[r2SCAN+rVV10] δ-GeS2 (I41/acd): distance to the convex hull = 0.0 meV atom⁻¹, cohesive energy (E_coh) = 3.80 eV atom⁻¹, density ρ = 3.16 g/cm3; vs expt.: GeS2 (orthorhombic, Fdd2): density 2.94 g/cm³ (287 K); GeS2 (phase not stated): cohesive energy 3.63 eV per atom (heats of formation)
[r²SCAN] Al2Au3Pd2 (C2/m): interband ε2 at 0.5 eV = 42, interband ε2 at 0.75 eV = 42, interband ε2 at 1 eV = 31, interband ε2 at 1.25 eV = 22, interband ε2 at 1.5 eV = 14, interband ε2 at 2 eV = 9.1
[r2SCAN+rVV10] Cl8InNpPb2 (P2/m): formation enthalpy = -1.64 eV atom⁻¹
[r²SCAN] Ag2Cu2TeO6 (C2/m): pressure coefficient of the band gap dE_g/dP = -38.3 meV/GPa, calculated volume deformation potential of the band gap aV = 1.53 eV, volume scaling exponent of the magnetic moment = -0.07, hydrostatic bulk modulus = 40.0 GPa